First-principles data

At the LDA level, ZrTiSi (Fmmm) shows a DOS within ~0.2 eV of EF of 0.695 states/eV per atom. At the HSE06 level, BaCuAlSi2 (I-4m2) (remark: doubtful: it includes the strain energy of another functional's geometry) shows an enthalpy of formation of -0.3 eV/atom. At the r2SCAN level, SrGa2SiN4 (I-42m) (fixed CaGa2SiN4 cell) shows a calculated electronic band gap of 1.9 eV. At the SevenNet-l3i5 (machine-learned potential) level, Hf3TiP4 (P3m1) shows a cell volume per atom of 18 Å³/atom. At the HISS level, HgN2 (C2/m) shows a calculated min. direct gap of 1.746 eV. According to PBEsol, HfIrCu (Cmcm) (+1.6% (010) biaxial strain) has a cell volume per atom of 16 Å³/atom. At the r2SCAN level, GaAuBi2 (R3m) (at 3 gigapascals) shows a cell volume per atom of 30 Å³/atom. At the LDA+SOC level, Cd5SSe2Te2 (I4mm) shows a DOS within ~0.2 eV of EF of 0.255 states/eV per atom.